According to PBEsol on r2SCAN geometries, an extra Sc atom in hydrogenated amorphous silicon carbonitride (SiCN:H) with 39% H (charge +1, Fermi level at mid-gap, mean over cells' lowest sites) (remark: not checked against measurements; the glass is a bond-switching model) has an E_sol (ref. bulk Sc) of -0.73 eV and an incorporation energy relative to an isolated Sc atom of -5.26 eV. According to LAK on r2SCAN geometries, a Zn atom (bonded to 4 O; 3.45 Å from the defect) at an O vacancy holding one H (charge -1; as H on metal; the missing O was bonded to 1 Ga and 3 Zn; nearest metals Ga at 1.8 Å, Zn at 1.9 Å, Zn at 2.2 Å, Zn at 2.6 Å and Zn at 3.3 Å) in amorphous oxide with a metal composition of In:Ga:Zn = 1:3:6 (remark: such values missed their lab check; a learned potential made the glass; metals trap two of the electrons, and in HSE06 such forms are almost never as stable as charge +1) has a ⁶⁷Zn NQCC (C_Q) of 49.0 MHz. According to B3LYP-D4/C-PCM with no outer waters, [Ga(C4H4O5)(H2O)3]⁺ dissolved in water (octahedral, singlet, ligand bound by 1 alcohol OH and 2 carboxyl O, protonated at coordinated alcohol O; ligand, in any protonation state: L-malate) has an O–H bond length for the most positively charged H of 0.974 Å, a zero-point energy (ZPE) of 432.6 kJ mol⁻¹ and a coordination number of Ga of 6. At the CCSD(T)//ωB97X-D3(BJ) level, gaseous AlCpH2 (name: (cyclopentadienyl)dihydridoaluminium) (remark: not checked against measurements; the ion is at best metastable) shows an AEA (anion rearranges) of 0.19 eV and a vertical detachment energy of the rearranged anion of 1.23 eV.